Calculated properties

SrAcTcN4 in P21/m; DFT-HSE06; calculated E_gap 2.97 eV
AlNiPt₂ in P4/mmm; DFT-r2SCAN; m(Pt) 0.14 μB; m(Ni) 0.69 μB
Fe₃V₄Nb₂N₃ in C2/c; DFT-r2SCAN; average volume per atom 11.5 Å^3/atom
Au₃SbS₃ in P2₁/c; r2SCAN+rVV10; formation energy -0.11 eV per atom
Ir2InSi2 in I4/mmm; DFT-r2SCAN; average Bader volume of Ir 23.9 Å3; average Bader volume of In 17.2 Å3; average Bader volume of Si 7.5 Å3
ordered Ge₀.₁₈₇₅Si₀.₈₁₂₅ in P1; DFT-HSE06; calculated direct band gap 1.42 eV; calculated band gap including spin-orbit coupling 1.07 eV
RbBr₂Cl in R3m; r2SCAN+rVV10; Cl quadrupolar coupling constant C_Q (absolute value) 46.1 MHz; highest nuclear quadrupole resonance frequency of chlorine 23.1 MHz
ScBiS₃ in P2₁/m; r2SCAN+SOC; valence-band spin splitting 0.00 meV; valence-band spin-splitting coefficient α 0.00 eV Å; spin splitting of the conduction band 0.00 meV; conduction-band spin-splitting coefficient α 0.00 eV Å
Ce2Mg17Ru4 in I-42m; DFT-r2SCAN; plasma energy 2.36 eV; rms band velocity at the Fermi level 3.13 ×10⁵ m/s; resistivity–mean free path product (ρλ) 31.0 ×10⁻¹⁶ Ω m²; lowest plasma frequency ω_p 2.07 eV; ω_p,max 2.49 eV; product of resistivity and electron mean free path along the most favourable axis 28.8 ×10⁻¹⁶ Ω m²
Pt₂NiRb₂Se₄ in Fmmm; DFT-HSE06; calculated E_gap 1.55 eV
ZnAl2Te3Se in P1; r2SCAN+rVV10; compression modulus 39 GPa
BaCaPdSi3 in Fmmm; DFT-r2SCAN; ε″ (interband, 0.5 eV) 32; ε″ (interband, 0.75 eV) 16; ε″ (interband, 1 eV) 15; ε″ (interband, 1.25 eV) 15; ε″ (interband, 1.5 eV) 17; ε″ (interband, 2 eV) 10
K4Y3ScS8 in R-3m; r2SCAN+rVV10; first-neighbor distance r(Sc–S) 2.65 Å; first-neighbor distance r(Y–S) 2.74 Å; first-neighbor distance r(K–S) 3.13 Å
Ga₈In₆Mg in R-3; DFT-r2SCAN; resistivity × MFP, worst axis 13.5 ×10⁻¹⁶ Ω m²
BaCsAs in Pnma; DFT-HSE06; calculated direct band gap 1.82 eV; calculated band gap including spin-orbit coupling 1.82 eV
V3O3(PO4) in R3m; r2SCAN+U shifted to the HSE06 gap; static refractive index n(0) 1.99; ion-clamped dielectric constant 3.97; real part of the complex refractive index at 589 nm 2.09; birefringence in the long-wavelength limit 0.053; birefringence Δn at 589 nm 0.071; Abbe value 11
BiSbTe₃ in P2/m; r2SCAN+rVV10; b-axis electron effective mass 0.13 m_e; electron effective mass along a direction 4° from [100] 0.14 m_e; electron effective mass along a direction 4° from the reciprocal axis c* 0.49 m_e
Sn₂CuPd in P2₁/m; DFT-r2SCAN; average Pd Bader charge -0.75 e; average Cu Bader charge -0.13 e; average Sn Bader charge 0.44 e
Ba6Pd2Ag in P-31m; DFT-r2SCAN; spectral width of the hyperbolic regime 0.00 eV; average interband ε₂ between 800 and 2500 nm 23
Lu4CoB13 in P4/mnc; DFT-r2SCAN; Co quadrupolar coupling constant C_Q (absolute value) 86.5 MHz; highest nuclear quadrupole resonance frequency of cobalt 18.5 MHz
La2AsS in R-3m; r2SCAN+rVV10; average volume per atom 27.3 Å^3/atom
Fe2NiSi in I4/mmm; DFT-r2SCAN; real part of the dielectric function at 633 nm -5.7; Im(ε) at 633 nm 22
Ti3TaRh4 in Pmma; DFT-r2SCAN; plasma energy 3.96 eV; rms band velocity at the Fermi level 3.40 ×10⁵ m/s; resistivity–mean free path product (ρλ) 11.5 ×10⁻¹⁶ Ω m²; lowest plasma frequency ω_p 3.55 eV; ω_p,max 4.55 eV; product of resistivity and electron mean free path along the most favourable axis 9.02 ×10⁻¹⁶ Ω m²
Sr4Ca4Co5Fe3O24 in P1; r2SCAN+U; magnetic moment per atom 0.68 μ_B/atom